First-principles data

## amorphous SiO2 with 4.1×10¹⁴ OH/cm², reaction O-H* + O-GeH3* → (O)2GeH2* + H2 (later ligand exchange; following O-H* + Ge2H6 → O-GeH3* + GeH4; the grafted Ge is bonded to one O of the surface; GeH3 = germyl), in-plane supercell area 1.45 nm²
r2SCAN+rVV10 results
remark: may be largely strain; one patch of a glass that a learned potential made
bond distance of the new Ge-O bond in the product state: 1.80 Å